{"compound": "F/Si₀.₅Ge₀.₅(100)-(2×1) at a coverage of one F on each dimer atom", "system": "etch step (*Ge)(*Si)(*SiF)GeF + HF(g) → (*Si)(*SiF)GeF2 + *GeH (HF breaking the Ge-Ge back bond), Ge centre, starting bond lengths Ge–F 1.75 Å, Ge–Si 2.40 Å, Ge–Si 2.47 Å, Ge–Ge 2.43 Å, 2.43 Å bond cleaved, surface area per cell 1.22 nm²", "method": "r²SCAN+rVV10", "remark": "one random arrangement of the alloy", "Ge-F distance at the transition state (a bond that the reaction forms) [Å]": 1.95, "Ge-H distance at the transition state (a bond that the reaction forms) [Å]": 1.86, "fluorine–hydrogen separation in the transition state for the bond that breaks [Å]": 1.14, "scissile Ge–Ge bond length in the transition-state geometry [Å]": 3.00, "lower limit for the imaginary reaction-coordinate frequency of the activated complex [cm-1]": 666}
{"compound": "bare rutile GeO2(110)", "system": "etch step *GeF + HF(g) → *GeF-F + H (on 1 O) (HF splitting its H-F bond; once the site has reacted with 1 HF), 1.07 nm² cell", "method": "r²SCAN+rVV10", "remark": "other bonds change too; sensitive to the slab's thickness", "Ge-F distance at the transition state (a bond that the reaction forms) [Å]": 2.32, "fluorine–hydrogen separation in the transition state for the bond that breaks [Å]": 1.03}
{"compound": "Ge(111) with a single hydrogen atom chemisorbed on each first-layer germanium atom", "system": "etch step (*Ge)GeH(OH)2 + HF(g) → *GeH + GeHF(OH)2(g) (HF breaking the last Ge-Ge back bond), supercell cross-section 1.25 nm²", "method": "r²SCAN+rVV10", "Ge-F distance at the transition state (a bond that the reaction forms) [Å]": 2.09, "Ge-H distance at the transition state (a bond that the reaction forms) [Å]": 1.76, "fluorine–hydrogen separation in the transition state for the bond that breaks [Å]": 1.34, "scissile Ge–Ge bond length in the transition-state geometry [Å]": 2.85, "lower limit for the imaginary reaction-coordinate frequency of the activated complex [cm-1]": 872}